Calculated properties

At the PET-OMat-S (machine-learned potential) level, Li2Ba2PBi (P-6m2) shows a bulk modulus of 31 GPa.
At the PET-MAD-S 1.6 (machine-learned potential) level, NbRu4Al3 (I4/mmm) shows a bulk modulus of 201 GPa.
According to MACE-MPA-0 (machine-learned potential), Pb5STe4 (Imm2) has a bulk modulus of 34 GPa.
At the MACE-MPA-0 (machine-learned potential) level, K2LiCuPbO4 (Cm) shows a bulk modulus of 48 GPa.
According to PET-OMAD-S (machine-learned potential), In2GaBP4 (I-42m) has a bulk modulus of 83 GPa.
According to SevenNet-0 (machine-learned potential), CaCoPd2Ga4 (R-3m) has a bulk modulus of 81 GPa.
According to HISS+SOC, BaTl2Se2O8 (R-3m) has a bulk modulus of 27 GPa.
According to MACE-MPA-0 (machine-learned potential), Zn2PbS3 (P-3m1) has a bulk modulus of 71 GPa.